DFT results

| Crystal | Symmetry | Case | observed | Functional | Result |
|---|---|---|---|---|---|
| ScI₃ | R-3, rhombohedral | +1.5% (0001) biaxial strain | - | HSE06+D3 | calculated min. direct gap 3.473 eV; strain energy 1.880 meV per atom; mean in-plane normal stress in the tension-positive convention 0.523 GPa |
| Ca2MgS3 | P-3m1 | - | - | M08-HX | calculated min. direct gap 6.634 eV |
| Cs₂K₂BeAs₂ | R-3m, rhombohedral | - | - | RS-DDH | calculated min. direct gap 1.933 eV |
| MgHgZnSe3 | P3m1 | -1% biaxial strain in the (11-20) plane | - | HSE | calculated min. direct gap 1.192 eV; strain energy 1.439 meV per atom; mean in-plane normal stress in the tension-positive convention -0.876 GPa |
| CsAuMgTe2 | Cmme | +3% biaxial strain in the (010) plane | - | HSE | calculated min. direct gap 3.234 eV; strain energy 4.991 meV per atom; mean in-plane normal stress in the tension-positive convention 0.689 GPa |
| CdHgZn₂S₄ | R3m, rhombohedral | uniaxially strained by -3% along [11-20] | - | HSE | calculated min. direct gap 1.561 eV; strain energy 4.287 meV per atom; applied uniaxial stress (σ > 0 for tension) -2.020 GPa |
| ScSnIO₆ | P312, trigonal | -1.2% (0001) biaxial strain | - | HISS | calculated min. direct gap 2.720 eV |
| YAgSe₂ | C2/m, monoclinic | -1% (010) biaxial strain | - | HSE | calculated min. direct gap 2.610 eV |
| Zr₃N₄ | R-3m, rhombohedral | - | Zr3N4 (cubic Th3P4 type, I-43d): band gap 1.6 eV (direct; spectroscopy combined with theory, soft X-ray spectroscopy) | DD-RSH-CAM | calculated min. direct gap 2.125 eV |
| Li3TaSe4 | P-43m | on the lattice of Li3TaS4 | - | DD-RSH-CAM | calculated min. direct gap 4.864 eV |
| Hf₂TiS₆ | P-3m1, trigonal | -2% (0001) biaxial strain | - | HSE06+D3 | calculated min. direct gap 1.309 eV; strain energy 10.27 meV per atom; mean in-plane normal stress in the tension-positive convention -3.720 GPa |
| MgCdSe₂ | P-4m2, tetragonal | lattice parameters set to MgCdS₂ values | - | HSE | calculated min. direct gap 2.812 eV |
| Sc₂AgP₂O | C2/m, monoclinic | lattice parameters set to La₂AgP₂O values | - | HSE03 | calculated min. direct gap 0.905 eV |
| cubic BAs | F-43m | at 3 GPa | BAs (F-43m) at ambient pressure: smallest direct gap 4.12 eV (298 K, ellipsometry) | HSE | calculated min. direct gap 4.154 eV |
| Li2RaGeSe4 | I-42m | - | - | GGA-PBEsol | calculated min. direct gap 1.308 eV |
| Zn₂AlBiO₆ | R3, rhombohedral | -2% (11-20) biaxial strain | - | PBE0 | calculated min. direct gap 3.330 eV |